We ran r2SCAN + Boltzmann transport with a constant mean free path on delta′-Al3Li [Pm-3m] (r2SCAN structure) (remark: not checked against measurements) and found that its orbital MR (B ⊥ I, Bλ = 100 T nm, three-axis average) is 0.66 %, its orbital MR (B ⊥ I, Bλ = 1000 T nm, three-axis average) is 26 %, its longitudinal orbital magnetoresistance Δρ/ρ at Bℓ = 100 T nm, averaged over three axes is 0.22 % and its longitudinal orbital magnetoresistance Δρ/ρ at Bℓ = 1000 T nm, averaged over three axes is 7.2 %.
When gaseous Cu(NMe2) (name: (dimethylamido)copper) is calculated with ωB97M-V//ωB97X-D3(BJ) (remark: not checked against measurements; a structure keeps a stray imaginary mode), the adiabatic ionisation energy is 6.68 eV.